La2Au3AgAl4 (C222), Sn substituting for Al (site 2 of 3), 1 in 12 by PET-OMat-S (machine-learned potential) -> substitution energy E<sub>sub</sub> 0.32 eV
orthorhombic CdHg<sub>3</sub>Se<sub>4</sub> (Pmn2<sub>1</sub>), I substituting for Se (site 1 of 3), 1 out of 16 by DFT-HSE06 (remark: doubtful: it includes the strain energy of another functional's geometry) -> substitution energy E<sub>sub</sub> 0.54 eV